Calculated properties

Pb2Ge3 (space group R3m) | r2SCAN | formation energy from the elements: 0.21 eV atom⁻¹
Ag2HgSnS2Te2 (space group Aem2) | r2SCAN | photon energy at which the absorption coefficient reaches 10 μm⁻¹: 1.451 eV | reflectivity at 589 nm: 27.03 % | refractive index at a wavelength of 589 nm: 2.810 | extinction coefficient κ (λ = 589 nm): 0.942 | refractive index at a wavelength of 193 nm: 1.643 | extinction coefficient κ (λ = 193 nm): 1.827